DFT results

compound	symmetry	case	theory	substitutional energy [eV]
rhombohedral AlGaAsSb	R3m	Si$_{As}$, +0.8% biaxial strain in the (0001) plane (indexed on the ordered cell), 1 in 7	PET-OMAD-S (machine-learned potential)	1.26